r2SCAN+rVV10 predicts that CuMoTeO6 in P-421m has a computed band gap of 0.67 eV. r2SCAN meta-GGA gives Y4Rh3Zn in #123 a computed band gap of 0.00 eV. r2SCAN meta-GGA predicts that MgNi3Sn3 in #148 has a computed band gap of 0.00 eV. r2SCAN meta-GGA predicts that Ni2RuInC in #123 has a computed band gap of 0.00 eV. HSE06 hybrid DFT predicts that Tl3LaTm2Se6 in C2/m (remark: 4f levels left out) has a computed band gap of 1.80 eV. HSE06 hybrid DFT predicts that Na2Au2P2S6 in #5 has a computed band gap of 2.72 eV. HSE06 hybrid DFT gives Cs2KPbF8 in #10 a computed band gap of 4.11 eV. HSE06 hybrid DFT gives RbYHg2F8 in #12 a computed band gap of 4.45 eV.